DFT results

| Formula | Case | Theory | Remark | Result |
|---|---|---|---|---|
| silicon (100) surface in the 2×1 reconstruction with one bromine atom at each end of every dimer | etch step (*Si)2(*SiBr)SiBr + HF(g) → (*Si)2(*SiBr)SiF + HBr(g) (HF replacing Br), cell area 1.18 nm² | r²SCAN+rVV10 | - | change in the cell's outward dipole (at the transition state, from the surface before the step) 0.06 e Å; Hirshfeld charge of the reacting Si atom (at the transition state) 0.14 e; Hirshfeld charge of the reacting Br atom (at the transition state) -0.03 e; Hirshfeld charge of the reacting F atom (at the transition state) -0.13 e; Hirshfeld charge of the reacting H atom (at the transition state) 0.08 e; change in the cell's outward dipole (after the step, with any gaseous product gone, from the surface before the step) -0.05 e Å |
| F/SiO₂(0001) (α-quartz, F coverage 9.7 nm⁻²) | etch step (*O)2SiF2 + CF2(g) → (*O)SiF2-CF2-*O (CF2 inserting into the Si-O back bond), cell area 1.44 nm² | r²SCAN+rVV10 | - | change in the cell's outward dipole (at the transition state, from the surface before the step) 0.07 e Å; change in the cell's outward dipole (with the products adsorbed, from the surface before the step) -0.04 e Å |
| otherwise Cl-covered Si(001)-2×1 | reaction CH3* + H* → CH4(g) (recombinative desorption) at the two atoms of one dimer (Si-CH3 and Ge-H), 2.36 nm² cell | r²SCAN+rVV10 | other bonds change too; the surface rearranged as it relaxed | change in the cell's outward dipole (at the transition state, from the surface before the step) 0.09 e Å; Hirshfeld charge of the reacting Si atom (at the transition state) 0.12 e; Hirshfeld charge of the reacting Ge atom (at the transition state) -0.05 e; Hirshfeld charge of the reacting H atom (at the transition state) 0.04 e; Hirshfeld charge of the reacting C atom (at the transition state) -0.14 e; change in the cell's outward dipole (after the step, with any gaseous product gone, from the surface before the step) -0.14 e Å |